Simulation summary

crystal & symmetry & theory & result \\
\hline
KMn(PO4)2 & P-1 & r²SCAN+U & energy above the hull (EAH) 90 meV/atom; theoretical density 3.15 g/cm3 \\
Ti$_{10}$CSb$_6$ & P-31m, #162 & r2SCAN meta-GGA & (ρλ)_max (worst transport axis) 36.6 ×10⁻¹⁶ Ω m² \\
CaBi$_3$O$_4$Br$_3$ & I4mm, #107 & r²SCAN+SOC & spin splitting of the valence band 73 meV; energy separation of the spin-split conduction bands 0.00 meV; coefficient α of the linear-in-k spin splitting in the conduction band 0.18 eV Å \\
FePdSb$_4$ & P2/m, #10 & r2SCAN meta-GGA & maximum integrated spin magnetization within an atomic sphere 1.45 μB \\
ScHf$_5$N$_6$ & C2/m, #12 & r2SCAN meta-GGA & scandium electric field gradient (V$_{zz}$) -0.28 ×10²¹ V/m²; EFG asymmetry parameter η at the Sc site 0.26; magnitude of the Sc quadrupole coupling constant 1.51 MHz; Sc NQR frequency ν$_{NQR}$ (highest line) 0.321 MHz \\
PbPaCl$_6$ & P-31c, #163 & HSE06 hybrid DFT & theoretical E$_g$ 3.1 eV \\
Na₂CeCu₂Te₄ & #12 & r²SCAN+rVV10 & magnetization M 0.0 μB per atom \\
Ti$_4$AgIn$_3$ & I4/mmm, #139 & r2SCAN meta-GGA & unscreened Drude plasma frequency ħω_p 2.69 eV; unscreened plasma energy (minimum over polarisation directions) 1.50 eV; first (lowest) plasmon energy 13.32 eV; solar absorptance of an opaque sample 46 %; VLT (10 nm film) 26 %; bandwidth of hyperbolic dispersion 0.00 eV \\
ScCm(BO$_3$)$_2$ & R-3, #148 & r2SCAN meta-GGA & m$_e$* (DOS) 22 m0; N$_c$ at 300 K 2.5e+21 per cm³; E(next same-spin CB) − E(lowest CB) 0.02 eV; opposite-spin CB edge relative to the overall CB minimum 0.40 eV; effective mass of a hole (m*$_h$) 1.9 m0; valence-band density-of-states effective mass 2.5 m0 \\
Hf$_3$VPd$_{12}$ & P4/mmm, #123 & r2SCAN meta-GGA & (ρλ)_max (worst transport axis) 59.0 ×10⁻¹⁶ Ω m²; current spin polarisation P -5 % \\
C$_6$H$_8$BKN$_4$ & Cmc2$_1$, #36 & r²SCAN+rVV10 & rate of change of the band gap with pressure -125 meV/GPa; theoretical change in band gap per unit volumetric strain 1.46 eV; theoretical volume deformation potential of the minimum direct band gap 1.44 eV; bulk modulus (K) 11.7 GPa \\
C40 VSi2 & P6422 & r2SCAN meta-GGA & 3d-projected electron count per V site in the occupied bands 4.2; vanadium 3d band centre (filled states only, Fermi level at zero) -2.13 eV; 3p-projected electron count per Si site in the occupied bands 2.8; silicon 3p band centre (filled states only, Fermi level at zero) -4.81 eV \\
K$_2$LiTaO$_4$ & I-4, #82 & r2SCAN meta-GGA & energy above the hull (EAH) 39 meV/atom; cohesive energy 5.33 eV/atom; theoretical density 4.21 g/cm3; ΔE$_f$ with SOC -2.503 eV/atom \\
CuC8H16S4I & I4 & r²SCAN+rVV10 & rate of change of the band gap with pressure 5.7 meV/GPa; theoretical change in band gap per unit volumetric strain -0.08 eV; theoretical volume deformation potential of the minimum direct band gap -0.21 eV; bulk modulus (K) 14.5 GPa \\
TlPb2LaSe4 & P2/m & HSE06 hybrid DFT & theoretical minimum vertical gap between the valence and conduction bands 1.20 eV; theoretical fundamental gap including spin–orbit effects 0.63 eV; theoretical minimum vertical band gap in the presence of SOC 0.74 eV \\
KPu2Cl7 & Cmmm & r²SCAN+rVV10 & theoretical minimum vertical gap between the valence and conduction bands 1.02 eV; theoretical fundamental gap including spin–orbit effects 0.72 eV \\